First-principles data

Calculations on Ta2Nb2CN3 (P-3m1) with WC (remark: doubtful: it includes the strain energy of another functional's geometry) yield an enthalpy of formation of -1.15 eV atom⁻¹.
With WC, we obtain for alpha-SrSiO3 (C2/c) (remark: doubtful: it includes the strain energy of another functional's geometry) an enthalpy of formation of -3.22 eV atom⁻¹. When SrSiO3 (C2/c) is measured, the formation enthalpy is -1633.9 kJ/mol, or -3.3868 eV/atom (298 K).
Calculations on WReS2Te2 (Cm) with HSE06+D3(BJ) yield an enthalpy of formation of -0.43 eV atom⁻¹.
With vdW-DF, we obtain for VRh (Cmmm, #65) (remark: doubtful: it includes the strain energy of another functional's geometry) an enthalpy of formation of -0.37 eV atom⁻¹.
With r2SCAN+D3(BJ)-ATM, we obtain for double perovskite Ca2ScOsO6 (remark: not the ground state; doubtful: it includes the strain energy of another functional's geometry) an enthalpy of formation of -2.82 eV atom⁻¹.
Calculations on TiRuRhAl (F-43m) with optB88-vdW (remark: doubtful: it includes the strain energy of another functional's geometry) yield an enthalpy of formation of -0.96 eV atom⁻¹.
With PBEsol, we obtain for LiO (Pnma, #62) an enthalpy of formation of -1.44 eV atom⁻¹. Experimentally, Li2O2 (P63/mmc) has a formation enthalpy of -151.2 kcal/mol (298 K).
Calculations on Sr4Ni2AgAuAl8 (Cm) with r2SCAN yield an enthalpy of formation of -0.44 eV atom⁻¹.
Calculations on an ultrathin sheet of ScInTe3 (Cmc21, #36) (1 layer thick) with MACE-MPA-0 (machine-learned potential) (remark: doubtful: it includes the strain energy of another functional's geometry) yield an enthalpy of formation of -0.77 eV atom⁻¹.
Calculations on AlGaP2Te4Se4 (P1, #1) with WC (remark: doubtful: it relaxed to a cell whose proportions differ from the given one's by over 8%) yield an enthalpy of formation of -0.14 eV atom⁻¹.
Calculations on Mn4AlZn3 (I4/mmm, #139) with MACE-MPA-0 (machine-learned potential) yield an enthalpy of formation of -0.06 eV atom⁻¹.
Calculations on LaAuAl5Ga (P4mm) with PBEsol yield an enthalpy of formation of -0.44 eV atom⁻¹.
Calculations on SrRhGa (P4/nmm, #129) with HSE06 (remark: doubtful: it includes the strain energy of another functional's geometry) yield an enthalpy of formation of -0.76 eV atom⁻¹.
Calculations on La2C2O (C2/c) with TM (remark: doubtful: it includes the strain energy of another functional's geometry) yield an enthalpy of formation of -1.29 eV atom⁻¹.
With r2SCAN, we obtain for RbTlI2 (R3m) an enthalpy of formation of -1.34 eV atom⁻¹.
Calculations on NiPd7Cu2 (Amm2, #38) with MACE-MPA-0 (machine-learned potential) yield an enthalpy of formation of -0.04 eV atom⁻¹.